We ran B3LYP-D4/C-PCM with no outer waters on [Fe(C4H5O4)(OH)(H2O)4]+ (solvent: water) (octahedral, sextet, ligand bound by 1 carboxyl O, protonated at carboxyl O; ligand, in any protonation state: succinate) and found that its iron–carboxyl oxygen bond length is 1.965 Å, its length of the Fe–O(H) bond is 1.846 Å, its shortest bond distance between iron and an aqua ligand is 2.110 Å and its length of the longest iron–water bond is 2.170 Å.